Calculated properties

According to HSEsol, Hf3Ge2 (P4/mbm, No. 127) has a density of states within about 0.4 eV of the Fermi energy of 0.500 states/eV per atom.